Calculated properties

Within r²SCAN, a neutral Te-on-Ga antisite in a sheet of InGaTe2 (36-atom cell) is found to have a z_max − z_min of the atomic positions of 5.514 angstrom, a mean radial displacement of the defect's first coordination shell (positive outward) of 0.373 angstrom and a maximum host-atom displacement of 0.419 angstrom.
Within HSE, the neutral Pd vacancy in a sheet of PdPt3Se8 (48-atom simulation cell) is found to have a z_max − z_min of the atomic positions of 3.625 angstrom, a mean radial displacement of the defect's first coordination shell (positive outward) of -0.111 angstrom and a maximum host-atom displacement of 0.637 angstrom.